Computed values

At the PBEsol level, Cu2InO4Sc (P-3m1, no. 164) shows a calculated VBM–CBM gap of 0.8 eV.

At the PBE level, Nb2O6PbSr (I-42m, no. 121) shows an enthalpy of formation of -2.4 eV per atom.

At the rev-vdW-DF2 level, Bi2Ge2Te5 (R3m, no. 160) (-0.5% isotropic strain within the (0001) plane) shows an ε_⊥ (normal to the (0001) plane) of 0.369 %.

At the PBEsol level, γ-yttrium disilicate shows a CBM effective mass of 0.51 m_e.

At the PBE level, AuCuSn8 (C222, no. 21) ([010] axis strained uniaxially by +1%) shows a b of 11.84 angstrom.

At the PBE level, SbFeNi2O6 (R3) (+1% biaxial strain in the (0001) plane) (remark: doubtful) shows a DOS near E_F (about ±0.2 eV) of 0.235 states/eV per atom, a spin polarization near E_F of -99.39 % and an E(ε) − E(0) of 1.796 meV per atom.

At the PBEsol level, ordered Ge1.5Si1.5N4 (Pm, no. 6) shows a hole effective mass m_h* harmonically averaged over directions of 1.216 m_e.

At the PBEsol level, Ga2NP (Pm) shows a minimum first-shell coordination distance d_min of N of 1.947 angstrom and a maximum first-shell N–neighbour separation r_max of 2.164 angstrom.